| Compound | Space group | Case | Method | Electric quadrupole interaction constant eQV_zz/h of O-17 [MHz] | Site spin magnetisation (Voronoi-cell integration) [electrons] |
|---|---|---|---|---|---|
| monoclinic HfO2 | P21/c | vanadium (V, which isn't a vacancy) on Hf's site, charge -1, spin 1, about C1 symmetry, nucleus: O with 3 Hf at 2.12 to 2.18 Å and 1 V at 2.30 Å, 2.3 Å from the atom with the most spin | r2SCAN on HSE06 geometries | -0.43 | -0.002 |
| corundum (Al2O3) | - | Ni_{Al}, charge -1, spin 1, about C3 symmetry, nucleus: O with 4 Al at 1.83 to 2.01 Å, 4.2 Å from the atom with the most spin, mean of 3 alike | r2SCAN on HSE06 geometries | 2.18 | 0.003 |